Computed values

Q: What does RPBE//rev-vdW-DF2 give for SiCl2F(ads) → SiClF(ads) + Cl(ads) on tetragonal MoSi2(110) (Mo/Si termination) (remark: the top lies below the separated reactants or products)?
A: The forward activation barrier from the adsorbed reactant is -0.13 eV.

Task: estimate the optB88-vdW//rev-vdW-DF2 result for the step in which adsorbed cyclo[CH2CH2CH2CH2CH2] gives up H to the Al-terminated ZrAl3(110) surface of the D0_23 phase, leaving cyclo[CH2CH2CH2CH2CH]* (remark: the same calculation in rev-vdW-DF2 missed its lab check).
Answer: forward activation barrier from the adsorbed reactant 1.34 eV and transition-state energy relative to the gas-phase reactant 0.86 eV

Task: estimate the RPBE//rev-vdW-DF2 result for the reaction (CH3)2NNH2* → CH3N(CH2)NH2* + H* on Mo(110) precovered with 2.3 (EtCp) per nm² (1.75 nm² cell) (remark: the reactant is unbound in this method, so this means little).
Answer: forward activation barrier from the adsorbed reactant 1.61 eV

Q: What does r2SCAN+rVV10//rev-vdW-DF2 give for *CCOH → *CCO + *H on the Al/Ru-terminated RuAl(110) facet (remark: the same calculation in rev-vdW-DF2 missed its lab check; the slab's lower magnetic state isn't used)?
A: The forward activation barrier from the adsorbed reactant is 0.95 eV.

Task: estimate the r2SCAN+rVV10//rev-vdW-DF2 result for the reaction Ru(C6H6)(tmm)* → Ru(cyclo[CCHCHCHCHCH])(tmm)* + H* on Ru(0001) precovered with 10.1 O per nm² (1.59 nm² cell, tmm: trimethylenemethane) (remark: the same calculation in rev-vdW-DF2 missed its lab check on clean surfaces' barriers).
Answer: forward activation barrier from the adsorbed reactant 1.00 eV and ΔEa,app (covered − clean), with gas-phase reference states 1.02 eV

Task: estimate the rev-vdW-DF2 result for the reaction Ir(C2H4)2(acac)* → Ir(CH3C(O)CC(CH3)O)(C2H4)2* + H* on Ir(111) precovered with 11.2 Al per nm² (1.61 nm² cell, acac: acetylacetonate) (remark: this method missed its lab check on clean surfaces' barriers; the surface itself rearranges; an adsorbed state may be short-lived; the barrier may be too high, as the path starts above the reactants' lowest state; the search may have missed a lower arrangement of the layer).
Answer: forward activation barrier from the adsorbed reactant 1.87 eV

Q: What does r2SCAN+rVV10//rev-vdW-DF2 give for RhH(PF3)4* dissociation to Rh(PF3)4* + H* on PF3/Rh(111) with 1.9 PF3 species/nm² (1.57 nm² surface supercell) (remark: the same calculation in rev-vdW-DF2 missed its lab check on clean surfaces' barriers; the slab's lower magnetic state isn't used)?
A: The forward activation barrier from the adsorbed reactant is 0.12 eV and the transition-state energy relative to the gas-phase reactant is -2.90 eV.

Q: What does optB88-vdW//rev-vdW-DF2 give for SiH3Cl* → SiH3* + Cl* on Ni/Si-terminated NiSi(111) with 1.9 acac per nm² (1.54 nm² cell, acac: acetylacetonate) (remark: the same calculation in rev-vdW-DF2 missed its lab check on clean surfaces' barriers; getting through the layer probably has a higher barrier)?
A: The forward activation barrier from the adsorbed reactant is 0.34 eV, the Ea,rev (from separately adsorbed products) is 1.39 eV and the transition-state energy relative to the gas-phase reactant is -0.23 eV.

Task: estimate the RPBE//rev-vdW-DF2 result for the elementary step Al(CH3)2Cl2* → Al(CH3)Cl2* + CH3* over Al/Cu-terminated CuAl2(101) (θ phase) (remark: DFT didn't follow the whole path).
Answer: forward activation barrier from the adsorbed reactant 0.75 eV

Task: estimate the r2SCAN+rVV10//rev-vdW-DF2 result for the reaction HfCp(NH)Cl2* → HfCpCl2* + NH* on Hf/N-terminated HfN(100) (remark: the same calculation in rev-vdW-DF2 missed its lab check).
Answer: forward activation barrier from the adsorbed reactant 1.62 eV

Q: What does optB88-vdW//rev-vdW-DF2 give for the elementary step *PH → *H + *P on the Al-terminated (100) surface of NiAl (remark: the same calculation in rev-vdW-DF2 missed its lab check)?
A: The forward activation barrier from the adsorbed reactant is 0.74 eV.

Q: What does RPBE//rev-vdW-DF2 give for the reaction CHOH* → HCO* + H* on Si-terminated HfSi(210) (axes b < c < a)?
A: The forward activation barrier from the adsorbed reactant is 0.79 eV.

Task: estimate the optB88-vdW//rev-vdW-DF2 result for the reaction WOF4* → WF4* + O* on Si-terminated tetragonal WSi2(112) precovered with 7.2 H per nm² (1.24 nm² cell) (remark: the same calculation in rev-vdW-DF2 missed its lab check on clean surfaces' barriers; DFT didn't follow the whole path).
Answer: forward activation barrier from the adsorbed reactant 1.24 eV and transition-state energy relative to the gas-phase reactant 0.63 eV

Q: What does rev-vdW-DF2 give for PH2_ads → PH_ads + H_ads on silicon-terminated Mo5Si3(110) (remark: this method missed its lab check; the barrier may be too low, as DFT didn't follow the whole path)?
A: The forward activation barrier from the adsorbed reactant is 0.99 eV.

Task: estimate the rev-vdW-DF2 result for cleavage of SiH2I2* into SiH2I* and I* on CoSi(100) with Co/Si termination and 1.9 preadsorbed EtCp per nm² (1.56 nm² surface supercell) (remark: this method missed its lab check on clean surfaces' barriers; it may split as it lands; the barrier may be too low, as DFT didn't follow the whole path).
Answer: forward activation barrier from the adsorbed reactant 0.73 eV

Task: estimate the rev-vdW-DF2 result for the dissociation of adsorbed SiBr3N(CH3)2 into adsorbed N(CH3)2 and SiBr3 on Si-terminated ZrSi2(021) (lattice parameters c < a < b) (remark: this method missed its lab check; only an estimate, as no saddle converged).
Answer: forward activation barrier from the adsorbed reactant 1.03 eV and transition-state energy relative to the gas-phase reactant 0.26 eV

Task: estimate the r2SCAN+rVV10//rev-vdW-DF2 result for the reaction SiH2I2* → SiH2I* + I* on Si-terminated PtSi(011) (axes b < a < c) precovered with 6.3 I per nm² (1.58 nm² surface supercell) (remark: the same calculation in rev-vdW-DF2 missed its lab check on clean surfaces' barriers; the surface itself rearranges; the barrier may be too high, as the path starts above the reactants' lowest state; the layer rearranges into a higher form than its reference, and a lower one may exist).
Answer: forward activation barrier from the adsorbed reactant 1.82 eV and Ea,rev (from separately adsorbed products) 0.70 eV

Task: estimate the rev-vdW-DF2 result for AlHCl_ads → AlCl_ads + H_ads on aluminum-terminated Ni2Al3(10-11) (remark: this method missed its lab check).
Answer: forward activation barrier from the adsorbed reactant 0.35 eV

Task: estimate the RPBE//rev-vdW-DF2 result for the reaction AlH(CH3)2* → Al(CH3)2* + H* on Al/Sc-terminated Al3Sc(111) precovered with 2.5 Me-amd per nm² (2.03 nm² cell, Me-amd: N,N'-dimethylacetamidinate) (remark: the reactant is unbound in this method, so this means little).
Answer: forward activation barrier from the adsorbed reactant 0.06 eV

Task: estimate the rev-vdW-DF2 result for *SiFN(CH3)2 → *SiN(CH3)2 + *F on the Co/Si-terminated CoSi2(110) facet (remark: this method missed its lab check; the surface itself rearranges).
Answer: forward activation barrier from the adsorbed reactant 0.76 eV

Q: What does RPBE//rev-vdW-DF2 give for the reaction AlCpCl* → AlCl* + (Cp)* on Al/Cu-terminated η2-CuAl(001) (axes b < c < a)?
A: The forward activation barrier from the adsorbed reactant is 0.62 eV.

Task: estimate the r2SCAN+rVV10//rev-vdW-DF2 result for the reaction SiH2Br2* → SiHBr2* + H* on Si-terminated C49-TiSi2(021) (axes a < c < b) (remark: the same calculation in rev-vdW-DF2 missed its lab check; the path may rise further; only an estimate, as no saddle converged).
Answer: forward activation barrier from the adsorbed reactant 0.31 eV and transition-state energy relative to the gas-phase reactant -0.07 eV

Task: estimate the RPBE//rev-vdW-DF2 result for the dissociation of adsorbed MoOCl4 into adsorbed MoOCl3 and Cl on the Mo-covered, Si-terminated Mo3Si(110) surface (17.7 Mo nm⁻²) (1.35 nm² surface supercell) (remark: an adsorbed state may be short-lived; it may split as it lands).
Answer: forward activation barrier from the adsorbed reactant 0.21 eV

Task: estimate the r2SCAN+rVV10//rev-vdW-DF2 result for Co(CO)3(NO)* → Co(CO)2(NO)* + CO* on CH3-precovered (4.4 nm⁻²) Al/Co-terminated CoAl(110) (0.91 nm² surface supercell) (remark: the same calculation in rev-vdW-DF2 missed its lab check on clean surfaces' barriers; the layer rearranges into a higher form than its reference, and a lower one may exist; the saddle has no imaginary mode on a rigid slab; the slab's lower magnetic state isn't used; further bonds break past the saddle).
Answer: forward activation barrier from the adsorbed reactant 0.01 eV